orthorhombic perovskite barium metaplumbate, uniaxially strained by +1% along [100] / PET-OMAD-S (machine-learned potential) / strain energy Es 0.650 meV atom⁻¹ / uniaxial tensile stress (negative in compression) 1.322 GPa
aluminum tantalum niobium oxide (Al2TaNbO8) [Cm], +2% (010) biaxial strain, out-of-plane dimension fixed / DFT-PBE / strain energy Es 11.39 meV atom⁻¹ / average in-plane stress (σxx + σyy)/2 (tensile > 0) 7.557 GPa
ordered Ge0.25Si0.75 [P-4m2], under biaxial strain of +2% in the (100) plane / DFT-r2SCAN / strain energy Es 10.66 meV atom⁻¹ / average in-plane stress (σxx + σyy)/2 (tensile > 0) 4.017 GPa
elpasolite Cs2LiYCl6 [Fm-3m], -1% biaxial strain in the (110) plane / DFT-PBE / strain energy Es 0.827 meV atom⁻¹ / average in-plane stress (σxx + σyy)/2 (tensile > 0) -0.388 GPa
hexagonal gadolinia, under biaxial strain of -0.5% in the (0001) plane / SevenNet-l3i5 (machine-learned potential) / strain energy Es 0.580 meV atom⁻¹ / average in-plane stress (σxx + σyy)/2 (tensile > 0) -1.301 GPa
ordered Cd0.6Hg0.4Se [I-4m2], under biaxial strain of -3.6% in the (110) plane / DFT-PBEsol / strain energy Es 10.36 meV atom⁻¹ / average in-plane stress (σxx + σyy)/2 (tensile > 0) -1.600 GPa
wurtzite GaN [P63mc], +3% biaxial strain in the (0001) plane, other dimensions held / GFN1-xTB (tight binding) / strain energy Es 16.09 meV atom⁻¹ / average in-plane stress (σxx + σyy)/2 (tensile > 0) 6.144 GPa
Ge1 Pt2 Si1 Ti2 [Pmn2_1], uniaxially strained by -1% along [010] / DFT-PBEsol / strain energy Es 0.977 meV atom⁻¹ / uniaxial tensile stress (negative in compression) -1.959 GPa
scandium indium gallium oxide (Sc2InGaO6) [R3], uniaxially strained by +1.2% along [11-20] / MACE-MPA-0 (machine-learned potential) / strain energy Es 1.049 meV atom⁻¹ / uniaxial tensile stress (negative in compression) 2.400 GPa
lithium cadmium zinc fluoride (Li2CdZnF6) [R3], -1.5% (11-20) biaxial strain, out-of-plane dimension fixed / DFT-PBEsol / strain energy Es 2.277 meV atom⁻¹ / average in-plane stress (σxx + σyy)/2 (tensile > 0) -1.997 GPa
vanadium niobium oxide (VNbO4) [Cmmm], under biaxial strain of +2% in the (010) plane / SevenNet-l3i5 (machine-learned potential) / strain energy Es 14.94 meV atom⁻¹ / average in-plane stress (σxx + σyy)/2 (tensile > 0) 9.955 GPa
GdGa2AlO6 [R3], -1.5% uniaxial strain along [0001] / MACE-MPA-0 (machine-learned potential) / strain energy Es 1.528 meV atom⁻¹ / uniaxial tensile stress (negative in compression) -3.064 GPa
Zr5C2N3 [R-3m], -3% biaxial strain in the (0001) plane / PET-OMAD-S (machine-learned potential) / strain energy Es 29.92 meV atom⁻¹ / average in-plane stress (σxx + σyy)/2 (tensile > 0) -13.55 GPa
Pt-Cu-Al compound PtCuAl3 [P3m1], +2% (0001) biaxial strain, out-of-plane dimension fixed / EAM (force field) (remark: doubtful: it relaxed to a cell whose proportions differ from the given one's by over 8%) / strain energy Es 7.316 meV atom⁻¹ / average in-plane stress (σxx + σyy)/2 (tensile > 0) 3.436 GPa
Ta3WMo3 [R3m], -0.75% biaxial strain in the (0001) plane / DFT-PBEsol / strain energy Es 2.325 meV atom⁻¹ / average in-plane stress (σxx + σyy)/2 (tensile > 0) -2.726 GPa
iron nickel selenide (Fe3Ni3Se8) [C2/m], under biaxial strain of -4.5% in the (001) plane / DFT (LDA) (remark: doubtful) / strain energy Es 46.02 meV atom⁻¹